## thortveitite-type In2Si2O7
HSE results
ε_inf: 3.11
frequency of the lowest-lying optic mode at the zone centre: 110 cm^-1
wavenumber of the highest vibrational mode at the Brillouin zone center with TO–LO splitting: 1220 cm^-1

## Ca3Mg5Si8O24 [No. 1]
HSE results
ε_inf: 2.74
frequency of the lowest-lying optic mode at the zone centre: 82 cm^-1
wavenumber of the highest vibrational mode at the Brillouin zone center with TO–LO splitting: 1140 cm^-1